formula	symmetry	case	theory	remark	specific surface energy [J/m2]
Sr6Sn2NF	Fm-3m	(111) surface	r²SCAN	-	0.64
iron cobalt silicide (Fe10Co3Si11)	P3	(10-11) facet	r²SCAN	-	2.08
Cs2MgGeTe4(11-1) slab	C2/c	-	r2SCAN+rVV10	-	0.26
Ag2Se (silver selenide)	I4_132	(110) facet	r²SCAN	perhaps lowered by a distortion	0.34
Mg2HgAs2	I41/acd	(114) surface	r²SCAN	-	0.53
hafnium zirconium oxide (Hf7ZrO16)	P-1	(-311) facet	r²SCAN	-	1.45
MgTe2 (magnesium ditelluride)	Pnnm	(010) facet	r2SCAN+rVV10	-	0.46
Tc5BeSi2	I4/mcm	(321) surface	r²SCAN	-	2.67
Ag3NOF10(010) slab	P1	-	r2SCAN+rVV10	may be polar	0.18
GeO (germanium monoxide)	P2_12_12_1	(101) facet	r²SCAN	-	0.39
Ba-Ir-Be compound BaIr2Be2	Fddd	(110) facet	r²SCAN	-	1.32
Cd4SeS3(102) slab	I-42m	-	r²SCAN	-	0.44